rev-vdW-DF2 predicts that Ru(chd)(CO)3 adsorbed on Ru(10-15) precovered with 11.8 H per nm² (1.69 nm² cell, chd: 1,3-cyclohexadiene) (remark: this method missed its lab check on clean surfaces; an adsorbed state may be short-lived; it may split as it lands; it binds differently on the clean surface) has an E_ads − E_ads(clean surface), positive if weaker of 1.99 eV.
r²SCAN+rVV10//rev-vdW-DF2 predicts that Ir(C2H4)2(acac) adsorbed on Ir(211) precovered with 1.6 acac per nm² (1.82 nm² cell, acac: acetylacetonate) (remark: the same calculation in rev-vdW-DF2 missed its lab check on clean surfaces; it may split as it lands; the layer has a lower arrangement that the search missed; the search may have missed a lower arrangement of the layer) has an E_ads − E_ads(clean surface), positive if weaker of 1.18 eV.
r²SCAN+rVV10//rev-vdW-DF2 predicts that Si3H8 adsorbed on Si-terminated tetragonal MoSi2(112) precovered with 2.4 (CH3)3CN per nm² (slab area 1.65 × 10⁻¹⁴ cm² per cell) (remark: the same calculation in rev-vdW-DF2 missed its lab check on clean surfaces; the clean surface's cell may differ in width) has an E_ads − E_ads(clean surface), positive if weaker of 0.14 eV.
r²SCAN+rVV10//rev-vdW-DF2 predicts that atomic I adsorbed on Ni/Si-terminated NiSi(111) precovered with 1.9 acac per nm² (1.54 nm² cell, acac: acetylacetonate) (remark: the same calculation in rev-vdW-DF2 missed its lab check on clean surfaces; the clean surface's cell may differ in width) has an E_ads − E_ads(clean surface), positive if weaker of -0.01 eV.
RPBE//rev-vdW-DF2 predicts that atomic H adsorbed on Rh(211) precovered with 1.7 (Cp) per nm² (1.78 nm² cell) (remark: the same calculation in rev-vdW-DF2 missed its lab check on clean surfaces; the search may have missed a lower arrangement of the layer; the clean surface's cell may differ in width) has an E_ads − E_ads(clean surface), positive if weaker of -0.03 eV.
RPBE//rev-vdW-DF2 gives MoBr4 on CH3-precovered Mo(110) (7.1 CH3/nm²) (slab area 1.12 × 10⁻¹⁴ cm² per cell) (remark: the same calculation in rev-vdW-DF2 missed its lab check on clean surfaces; an adsorbed state may be short-lived; it may split as it lands) an E_ads − E_ads(clean surface), positive if weaker of 5.48 eV.